{"formula": "gas-phase reaction Zr(tBu)Cl3 → ZrCl3 + tBu", "xc": "a collision-limit estimate on ωB97M-V//PBE0-D3(BJ)", "remark": "not checked against measurements", "upper-bound log10 k(p→∞) at 200 °C, with k in s⁻¹": -8.3, "upper-bound log10 k(p→∞) at 300 °C, with k in s⁻¹": -3.4, "upper-bound log10 k(p→∞) at 400 °C, with k in s⁻¹": 0.0}
{"formula": "a 2-atom Bi cluster on bare monoclinic HfO2(-111)", "case": "lowest form found, unreacted with the surface", "xc": "PBEsol", "remark": "the same calculation in r2SCAN+rVV10 missed its lab check", "Eb/n relative to isolated adatoms (positive = attractive) [eV]": 1.01, "dissociation energy for loss of one atom as an isolated adatom [eV]": 2.03, "binding energy per atom relative to free atoms (positive = bound) [eV]": 2.06}
{"formula": "bond-breaking step CH3CH(CH3)OH* → CH3CH(CH3)O* + H* on fluorine-precovered iridium (111), 11.6 F nm⁻²", "case": "slab area 1.03 × 10⁻¹⁴ cm² per cell", "xc": "harmonic transition-state theory on rev-vdW-DF2", "remark": "this method missed its lab check on clean surfaces' barriers; may be too fast, as any rise to the separated fragments isn't counted", "log10 of the forward rate coefficient in s⁻¹ at 200 °C": 0.4, "log10 of the forward rate coefficient in s⁻¹ at 300 °C": 2.6, "log10 of the forward rate coefficient in s⁻¹ at 400 °C": 4.2}
{"formula": "hydroxylated bixbyite In2O3(111), with 3.4 bridging OH per nm²", "case": "band of the symmetric Mo-O stretch of O bonded to In and Mo (mixed with the skeletal bend at In bonded to six O; one mode per cell) at the reacting site after the step O-H* + MoO2Cl2 → O-MoO2Cl* + HCl, 1.8 nm² cell", "xc": "PBEsol", "remark": "not checked against measurements; noisy force constants; the product may have lower forms", "surface-normal component of the infrared intensity per cell [km/mol]": 82}
{"formula": "gas-phase dipolar dissociation e⁻ + InH3(PH3) → InH3⁻ + PH3⁺ + e⁻", "xc": "PBE0-D3(BJ)//ωB97X-D3(BJ)", "remark": "not checked against measurements", "thermochemical threshold Eth(0 K) [eV]": 9.57}
{"formula": "(100)-(2×1) Si0.5Ge0.5 with one H on each dimer atom", "case": "etch step (*Ge)2(*SiH)GeH + HF(g) → (*Ge)2GeHF + *SiH2 (HF breaking the Ge-Si dimer bond), periodic surface cell, 1.22 nm² in area", "xc": "RPBE//r²SCAN+rVV10", "remark": "not checked against measurements; one random arrangement of the alloy", "adsorption energy of the reactant in the initial state, negative when bound [eV]": 0.04, "ΔE_rxn (separated reactants → product) [eV]": -0.12}
{"formula": "Y4RuCd", "sg": "F-43m", "case": "relaxed using the r2SCAN functional", "xc": "PBEsol + Boltzmann transport with a constant mean free path", "remark": "the same calculation in r2SCAN missed its lab check", "nH(295 K) from the magnitude of the mean Hall coefficient [×10²² cm⁻³]": 2.58, "Hall mobility μH at 295 K per nanometer of mean free path [cm2/V·s]": 0.390}
{"formula": "gas-phase dissociative ionization e⁻ + InH2(OMe) → InH(OMe)⁺ + H + 2 e⁻", "xc": "PBE0-D3(BJ)//ωB97X-D3(BJ)", "remark": "not checked against measurements", "thermochemical threshold Eth(0 K) [eV]": 9.81}
{"formula": "neutral Mg atom interacting with a neutral Cs atom in vacuum", "case": "lowest electronic state found, head-on collision, vs. center-of-mass energy", "xc": "scalar-relativistic ωB97M-V", "remark": "not checked against measurements", "closest-approach distance at 1000 eV [Å]": 0.541, "closest-approach distance at 3000 eV [Å]": 0.3616}
{"formula": "bare molybdenum(110)", "case": "bis(ethylbenzene)molybdenum adsorbed on a full inhibitor layer of butylphosphonic acid (bound by BuPO3H2 → PC4H10O3* + ½ H2; 5.9 per nm²), 1.54 nm² of surface per supercell", "xc": "r²SCAN+rVV10", "smallest adsorbate–inhibitor H–H separation [Å]": 2.19, "precursor Mo height above the top non-hydrogen atom of the undisturbed layer [Å]": 3.9, "Bader charge of the adsorbate [e]": 0.01}
{"formula": "gas-phase EI fragmentation SbCl3(PH3) + e⁻ → [SbCl2(PH3)]⁺ + Cl + 2e⁻", "xc": "r²SCAN-D4//ωB97X-D3(BJ)", "remark": "not checked against measurements", "thermochemical threshold Eth(0 K) [eV]": 10.18}
{"formula": "bare Si(111), with adatoms and rest atoms (2×2)", "case": "surface Si atom (bonded to 4 Si; 1.8 Å below the surface's top heavy atom; one of 9 alike)", "xc": "r²SCAN on r²SCAN+rVV10 geometries", "remark": "the real surface's full reconstruction is left out", "ground-state QTAIM charge of Si [e]": 0.09, "Bader charge of Si with the core hole (hole charge included) [e]": -1.25}
{"formula": "clean (111) surface of copper", "case": "O atom (in Cl3MoO; bonded to Mo) of the adsorbed product of the step MoOCl4 → MoOCl3* + Cl*, adsorbed at a surface density of 1.14 × 10¹⁴ per cm²", "xc": "PBEsol ΔSCF on r²SCAN+rVV10 geometries", "remark": "not checked against measurements; may be in another magnetic state; the product may have lower forms", "chemical shift of the oxygen 1s binding energy relative to oxygen bonded to molybdenum in MoOCl4 vapour, corrected by adding the work function of the adsorbate-free surface [eV]": -3.98}
{"formula": "elementary step SiFI3* + * → SiI3* + F* on TaSi2(10-12) with Si termination", "xc": "optB88-vdW//rev-vdW-DF2", "remark": "the same calculation in rev-vdW-DF2 missed its lab check; the path may rise further; only an estimate, as no saddle converged; further bonds break past the saddle", "Ea from the adsorbed reactant [eV]": 0.44, "TS energy vs. gas-phase reactant [eV]": -0.34}
{"formula": "the gas-phase ligand exchange Ir(acac)(CO)2 + SiH(CH3)3 → IrH(CO)2 + Si(CH3)3(OC(CH3)(CHC(CH3)(O)))", "case": "acac: acetylacetonate", "xc": "r²SCAN-D4//ωB97X-D3(BJ)", "remark": "not checked against measurements", "reaction enthalpy ΔHr (298 K) [kJ/mol]": 145.3}
{"formula": "monoclinic ZrO2", "sg": "P21/c", "case": "interstitial C, charge +3, spin 1/2, about C1 symmetry, nucleus: Zr with 7 O at 2.03 to 2.25 Å and 1 C at 2.65 Å, 2.65 Å from the atom with the most spin", "xc": "PBEsol on HSE06 geometries", "remark": "this charge is never the stable one; the sign means little, as η is near 1", "CQ(⁹¹Zr) [MHz]": -35.3}